Computed values

formula, symmetry, theory, shear modulus [GPa], Young's modulus [GPa], observed
Ta₄MnC₅, "R3̄m, No. 166", r2SCAN, 200, 487, -
Fe₂Ir₃B, "P6₃/mmc, No. 194", r2SCAN, 134, 343, -
Ti₂AlC MAX phase, "P6₃/mmc, No. 194", r2SCAN, 123, 289, "shear modulus = 118.8 GPa (polycrystal, 298 K, resonant ultrasound spectroscopy), Young's modulus = 277 GPa (MAX phase)"
MnFe3In3GaO12, C2/c, r²SCAN+U, 74, 197, -
Sc₂Zr₃S₅, "P6̄m2, No. 187", r²SCAN+rVV10, 84, 208, -
Mn₃Ni₂Be₂₀Al₅, "Imm2, No. 44", r2SCAN, 147.7, 323, -
Sc₂WFeOs₄B₂, "P4/mbm, No. 127", r2SCAN, 140, 358, -
CoPd₉Tl₂As₂, "Cmm2, No. 35", PBEsol, 55, 149, -